First-principles data

ordered Mo$_{1.5}$W$_{1.5}$Sn (space group R$\bar{3}$); r2SCAN; density 13.46 g/cm³; mean distance to the nearest neighbour 2.622 Å; lattice constant a 7.213 Å; lattice constant c 17.69 Å; mean distance from the W site to its 14 nearest neighbours 2.963 Å
C30H20OTe (space group P-1); rVV10; density 1.657 g/cm³; mean distance to the nearest neighbour 1.180 Å; lattice constant a 8.734 Å; mean distance from the Te site to its first shell of neighbours 1.859 Å
LaPtGaO6 (space group P312); r2SCAN; density 6.896 g/cm³; mean distance to the nearest neighbour 2.008 Å; lattice constant a 5.180 Å; lattice constant c 5.179 Å; mean distance from the Ga site to its 6 nearest neighbours 1.982 Å
InAlBSb$_3$ (space group Cc); PBEsol; density 5.405 g/cm³; mean distance to the nearest neighbour 2.439 Å; lattice constant a 7.350 Å; lattice constant b 12.64 Å; lattice constant c 7.355 Å; β of the conventional cell 111.3 °
Fe$_3$Ni$_4$Si (space group I4/mmm); PBEsol; density 8.352 g/cm³; mean distance to the nearest neighbour 2.464 Å; lattice constant a 3.489 Å; lattice constant c 14.05 Å; mean distance from the Ni site to its 14 nearest neighbours 2.617 Å
V$_6$Pb$_2$O (space group P$\bar{3}$m1); PBEsol; density 9.521 g/cm³; mean distance to the nearest neighbour 2.171 Å; lattice constant a 5.772 Å; lattice constant c 4.449 Å; mean distance from the V site to its first shell of neighbours 1.983 Å
YSiGe (space group P$\bar{6}$m2), ordered P$\bar{6}$m2 structure with 100% unlike-atom pairs; r2SCAN; density 5.148 g/cm³; mean distance to the nearest neighbour 2.676 Å; lattice constant a 4.236 Å; lattice constant c 23.62 Å
ScPd2Ga4 (space group R-3m); r2SCAN; density 7.643 g/cm³; mean distance to the nearest neighbour 2.587 Å; lattice constant a 4.342 Å; lattice constant c 21.42 Å; mean distance from the Pd site to its 11 nearest neighbours 2.781 Å
NaAu$_3$HfTe$_4$ (space group P$\bar{4}$3m), (001) biaxial strain, ε = +2.4%; HSE06; density 7.528 g/cm³; mean distance to the nearest neighbour 2.784 Å; shortest distance from Te to its first shell of neighbours 2.722 Å; longest distance from Te to its first shell of neighbours 2.996 Å; strain normal to the (001) plane -2.508 %
ScPt$_5$As (space group P4/mmm); r2SCAN; density 15.98 g/cm³; mean distance to the nearest neighbour 2.616 Å; lattice constant a 4.017 Å; lattice constant c 7.052 Å; mean distance from the Sc site to its 12 nearest neighbours 2.826 Å
RuCu$_2$Pt$_2$Pd$_4$ (space group Imm2); PBEsol; density 13.79 g/cm³; mean distance to the nearest neighbour 2.643 Å; lattice constant a 3.830 Å; lattice constant b 8.113 Å; lattice constant c 8.090 Å; mean distance from the Ru site to its 12 nearest neighbours 2.677 Å
NiPd$_3$InSn (space group P3m1); r2SCAN; density 10.48 g/cm³; mean distance to the nearest neighbour 2.649 Å; lattice constant a 4.502 Å; lattice constant c 5.519 Å; mean distance from the Sn site to its 11 nearest neighbours 2.815 Å
Sr$_2$CoPd$_3$Zn$_4$ (space group P$\bar{4}$m2); PBEsol; density 7.222 g/cm³; mean distance to the nearest neighbour 2.650 Å; lattice constant a 4.261 Å; lattice constant c 10.32 Å; mean distance from the Zn site to its first shell of neighbours 2.505 Å
GeTe (space group I4/mmm); r2SCAN+rVV10; density 6.260 g/cm³; mean distance to the nearest neighbour 2.779 Å; lattice constant a 4.197 Å; lattice constant c 12.06 Å; mean distance from the Ge site to its 6 nearest neighbours 2.959 Å; vs measured: GeTe (R3m): density = 6.14 g/cm³
MgLa2HfO6 (space group R3); PBEsol; density 7.458 g/cm³; mean distance to the nearest neighbour 2.117 Å; lattice constant a 5.701 Å; lattice constant c 13.68 Å; mean distance from the La site to its 6 nearest neighbours 2.561 Å
bcc Cu; r2SCAN; density 9.171 g/cm³; mean distance to the nearest neighbour 2.463 Å; lattice constant a 2.844 Å; shortest distance from Cu to another atom 2.463 Å; vs measured: Cu (Fm-3m): density = 8960 kg/m³, or 8.96 g/cm³ (at STP)
La$_2$Rh$_4$FeBi$_3$ (space group P$\bar{4}$m2); r2SCAN (remark: not the ground state); density 10.30 g/cm³; mean distance to the nearest neighbour 2.799 Å; lattice constant a 4.491 Å; lattice constant c 10.97 Å; mean distance from the Bi site to its first shell of neighbours 2.667 Å
ordered Ta$_{0.5}$Nb$_{0.5}$N (space group Pc); r2SCAN; density 11.56 g/cm³; mean distance to the nearest neighbour 2.214 Å; lattice constant a 4.108 Å; lattice constant b 4.108 Å; lattice constant c 5.535 Å; β of the conventional cell 111.8 °
WPt$_5$ (space group P$\bar{6}$2m); r2SCAN; density 20.96 g/cm³; mean distance to the nearest neighbour 2.759 Å; lattice constant a 4.822 Å; lattice constant c 4.562 Å; mean distance from the W site to its 12 nearest neighbours 2.779 Å
wurtzite CdS (space group P6$_3$mc), wurtzite starting geometry; PBEsol; density 4.833 g/cm³; mean distance to the nearest neighbour 2.525 Å; lattice constant a 4.130 Å; lattice constant c 6.722 Å; shortest distance from Cd to another atom 2.525 Å; vs measured: density = 4.82 g/cm³ (greenockite, hexagonal), a = 4.136, c = 6.714 Å (hexagonal, 300 K)
Ba2ZrBiO6 (space group P21/c); PBEsol; density 7.186 g/cm³; mean distance to the nearest neighbour 2.218 Å; lattice constant a 6.062 Å; lattice constant b 6.021 Å; lattice constant c 10.42 Å; β of the conventional cell 125.4 °
HgMnCl6 (space group C2/m); r2SCAN+rVV10; density 4.109 g/cm³; mean distance to the nearest neighbour 2.317 Å; lattice constant a 6.313 Å; lattice constant b 10.35 Å; lattice constant c 6.128 Å; β of the conventional cell 109.1 °
CoPt$_2$Pd$_3$ (space group R32); PBEsol; density 14.95 g/cm³; mean distance to the nearest neighbour 2.705 Å; lattice constant a 4.694 Å; lattice constant c 13.42 Å; mean distance from the Pt site to its 12 nearest neighbours 2.721 Å
RuCu5Al4 (space group P3m1); r2SCAN; density 6.564 g/cm³; mean distance to the nearest neighbour 2.572 Å; lattice constant a 2.688 Å; lattice constant c 21.29 Å; mean distance from the Ru site to its 12 nearest neighbours 2.666 Å
InGaAlSb$_3$ (space group P3m1); r2SCAN; density 5.120 g/cm³; mean distance to the nearest neighbour 2.691 Å; lattice constant a 4.449 Å; lattice constant c 10.91 Å; mean distance from the Sb site to its 4 nearest neighbours 2.727 Å
Rb$_4$F$_3$Br (space group Pmmm); HSE06; density 3.486 g/cm³; mean distance to the nearest neighbour 2.905 Å; lattice constant a 4.188 Å; lattice constant b 6.293 Å; lattice constant c 8.655 Å; mean distance from the Rb site to its first shell of neighbours 2.983 Å
LiMgLa$_2$Co$_2$Si$_4$ (space group C222); r2SCAN; density 4.904 g/cm³; mean distance to the nearest neighbour 2.615 Å; lattice constant a 5.928 Å; lattice constant b 10.39 Å; lattice constant c 5.927 Å; mean distance from the Co site to its 4 nearest neighbours 2.504 Å
Pb$_2$Si$_2$CGe$_3$ (space group Cmm2); r2SCAN; density 6.383 g/cm³; mean distance to the nearest neighbour 2.229 Å; lattice constant a 7.142 Å; lattice constant b 8.176 Å; lattice constant c 6.242 Å; mean distance from the Pb site to its 4 nearest neighbours 2.718 Å
LaAuZnBi2 (space group P3m1); r2SCAN; density 9.108 g/cm³; mean distance to the nearest neighbour 2.847 Å; lattice constant a 4.756 Å; lattice constant c 7.624 Å; mean distance from the Bi site to its first shell of neighbours 3.023 Å
Zr$_4$NiGa (space group P4/mcc); r2SCAN; density 7.032 g/cm³; mean distance to the nearest neighbour 2.728 Å; lattice constant a 6.623 Å; lattice constant c 5.312 Å; mean distance from the Ni site to its 10 nearest neighbours 2.743 Å
CaSrPBr (space group R3m); r2SCAN; density 3.348 g/cm³; mean distance to the nearest neighbour 2.992 Å; lattice constant a 4.351 Å; lattice constant c 21.65 Å; mean distance from the Ca site to its 6 nearest neighbours 3.062 Å
TaIr (space group Pm$\bar{3}$m); r2SCAN; density 18.97 g/cm³; mean distance to the nearest neighbour 2.768 Å; lattice constant a 3.196 Å; mean distance from the Ir site to its 8 nearest neighbours 2.768 Å